Crystal & Symmetry & Method & Formation energy from the elements [eV/atom] & experimental value \\
\hline
GeTe & Cmc21 & r²SCAN+rVV10 & -0.01 & GeTe (R3m): formation enthalpy -7.8 kcal/mol, or -0.169 eV/atom (298 K) \\
BaCaTi2N4 & P4/nmm & r²SCAN & -1.56 & - \\
MgPdF6 & R-3 & r²SCAN+rVV10 & -2.39 & - \\
Rb & Im-3m & r²SCAN & 0.00 & - \\
Pb2Fe(CN)6 & P-3 & r²SCAN & 0.17 & - \\
NaAgAl2Se4 & I-4 & r²SCAN+rVV10 & -0.95 & - \\
Cs2TlBr3 & C2/m & PBE & -1.49 & - \\
Li3ScIr2Sb2 & I-42d & r²SCAN & -0.67 & - \\
Sr2CoO3F & P4/nmm & r²SCAN & -2.67 & - \\
HfV2 & P6/mmm & PBE & 0.28 & - \\
FeCo3H & I4mm & r²SCAN & 0.05 & - \\
KAuHfTe3 & P21/m & r²SCAN & -0.89 & - \\
Y4Sn3 & I-43d & PBE & -0.78 & - \\
Li2CoSn & F-43m & PBE & -0.17 & - \\
W2CoB2 & Immm & r²SCAN+rVV10 & -0.44 & - \\
AgBa2F6 & I4/mmm & r²SCAN & -3.19 & - \\